PtRhTe2 [R3m] / r²SCAN+rVV10 / degree of current spin polarization (negative when minority-spin dominated) 0.0 % / RMS Fermi velocity v<sub>F</sub>,rms 7.59 10⁵ m/s / lowest intraband plasma frequency over all polarization directions 4.32 eV / electron mean free path–resistivity product λρ_0 10.8 10⁻¹⁶ Ω m² / ρλ along the best axis 8.9 10⁻¹⁶ Ω m² / ρλ along the worst axis 19.3 10⁻¹⁶ Ω m²
Sc<sub>3</sub>Zr<sub>2</sub>Si<sub>3</sub> [P6<sub>3</sub>/mcm] / r2SCAN / degree of current spin polarization (negative when minority-spin dominated) 0.0 % / lowest intraband plasma frequency over all polarization directions 2.50 eV / largest principal value of the plasma frequency tensor 3.26 eV / electron mean free path–resistivity product λρ_0 18.4 10⁻¹⁶ Ω m² / ρλ along the best axis 13.8 10⁻¹⁶ Ω m² / ρλ along the worst axis 22.1 10⁻¹⁶ Ω m²
Nb<sub>6</sub>Cu<sub>5</sub>Ga<sub>2</sub> [P2<sub>1</sub>2<sub>1</sub>2<sub>1</sub>] / r2SCAN / degree of current spin polarization (negative when minority-spin dominated) 0.0 % / lowest intraband plasma frequency over all polarization directions 1.03 eV / largest principal value of the plasma frequency tensor 1.62 eV / electron mean free path–resistivity product λρ_0 35.8 10⁻¹⁶ Ω m² / ρλ along the best axis 26.3 10⁻¹⁶ Ω m² / ρλ along the worst axis 56.8 10⁻¹⁶ Ω m²
CuMo<sub>3</sub>Te<sub>4</sub> [P-1] / r2SCAN / degree of current spin polarization (negative when minority-spin dominated) 0.0 % / lowest intraband plasma frequency over all polarization directions 0.84 eV / largest principal value of the plasma frequency tensor 1.39 eV / electron mean free path–resistivity product λρ_0 73.4 10⁻¹⁶ Ω m² / ρλ along the best axis 52.7 10⁻¹⁶ Ω m² / ρλ along the worst axis 119.1 10⁻¹⁶ Ω m²
Y<sub>2</sub>Mg<sub>2</sub>Ru [I4/mmm] / r²SCAN+rVV10 / degree of current spin polarization (negative when minority-spin dominated) 0.0 % / RMS Fermi velocity v<sub>F</sub>,rms 6.20 10⁵ m/s / lowest intraband plasma frequency over all polarization directions 4.09 eV / electron mean free path–resistivity product λρ_0 16.1 10⁻¹⁶ Ω m² / ρλ along the best axis 11.5 10⁻¹⁶ Ω m² / ρλ along the worst axis 20.0 10⁻¹⁶ Ω m²
CaCu<sub>4</sub>Ga [P-6m2] / r2SCAN / degree of current spin polarization (negative when minority-spin dominated) 0.0 % / lowest intraband plasma frequency over all polarization directions 5.53 eV / largest principal value of the plasma frequency tensor 7.92 eV / electron mean free path–resistivity product λρ_0 10.6 10⁻¹⁶ Ω m² / ρλ along the best axis 7.5 10⁻¹⁶ Ω m² / ρλ along the worst axis 13.3 10⁻¹⁶ Ω m²
Sr<sub>3</sub>Cu<sub>4</sub>P<sub>4</sub>F<sub>2</sub> [I4/mmm] / r2SCAN / degree of current spin polarization (negative when minority-spin dominated) 0.0 % / lowest intraband plasma frequency over all polarization directions 0.25 eV / largest principal value of the plasma frequency tensor 3.36 eV / electron mean free path–resistivity product λρ_0 28.5 10⁻¹⁶ Ω m² / ρλ along the best axis 19.1 10⁻¹⁶ Ω m² / RMS Fermi velocity v<sub>F</sub>,rms 3.83 10⁵ m/s
TaNb2InC2 [P63/mmc] / r2SCAN / degree of current spin polarization (negative when minority-spin dominated) 0.0 % / lowest intraband plasma frequency over all polarization directions 1.67 eV / largest principal value of the plasma frequency tensor 2.51 eV / electron mean free path–resistivity product λρ_0 36.1 10⁻¹⁶ Ω m² / ρλ along the best axis 29.7 10⁻¹⁶ Ω m² / ρλ along the worst axis 64.0 10⁻¹⁶ Ω m²